BaLuO6I (P312) by PBEsol+D3(BJ) -> average volume per atom 16 Å³/atom
AgCuIn2S2Te2 (C2) by MACE-MPA-0 (machine-learned potential) -> Hill shear modulus 14.89 GPa, VRH Young's modulus 40.25 GPa, highest Gamma-point phonon wavenumber of the calculated cell 260.8 cm^-1, isotropic Poisson ratio (VRH) 0.352, longitudinal wave speed c_L in a polycrystal 3.495 km/s, transverse elastic wave velocity in the polycrystal 1.672 km/s